Calculated properties

Within transition-state theory on optB88-vdW//r²SCAN+rVV10, MoO2Cl2 adsorbed on a full inhibitor layer of 3-hexyne (bound by hexyne + H* → C6H11*; 2.8 per nm²), less one molecule per cell, on native cobalt oxide, modelled as wurtzite CoO(0001) with 5.7 bridging OH/nm² (1.40 nm² supercell, gas pressure 10 Pa) (remark: not checked against measurements; this method nearly closes the oxide's gap; with estimated vibrations) is found to have a log10 of the equilibrium fractional coverage by the intact molecule at 400 °C, ignoring reactions of 0.0.

Within r²SCAN+rVV10, an inhibitor layer of p-toluidine (bound by toluidine → C7H8N* + ½ H2) on clean TiN(100) (surface cell area 1.78 nm², 0.6 molecules nm⁻²) is found to have a mean surface-adsorbate N-Ti bond length of 2.09 Å, a mean Bader charge of the largest adsorbed fragment of a molecule of -0.69 e and a change in the cell's dipole moment from the uninhibited surface (positive if its positive end points outward) of -0.22 e Å.

The reaction Ru(cymene)* + H2 → Ru(H2)* + cymene on amorphous MoO3 with 4.1 OH per nm² (a model of molybdenum's native oxide), carrying the product of Ru(cymene)(chd) → Ru(cymene)* + chd (1.46 nm² surface unit cell) was studied in optB88-vdW//r²SCAN+rVV10 (remark: not checked against measurements; a lower path may exist; from a constrained structure, not a true saddle; one patch of a glass that a learned potential made; the precursor's own reaction is doubtful), where its ETS relative to the separated reactants equals 0.88 eV.

Within transition-state theory on rev-vdW-DF2//r²SCAN+rVV10, tetrakis(dimethylamido)hafnium adsorbed on a full inhibitor layer of 1-hexene (bound by BuCHCH2 → C6H11* + ½ H2; 3.4 per nm²) on clean W(110) surface (1.48 nm² supercell, gas pressure 10 Pa) (remark: not checked against measurements; with estimated vibrations) is found to have a log10 of the equilibrium fractional coverage by the intact molecule at 250 °C, ignoring reactions of -8.6.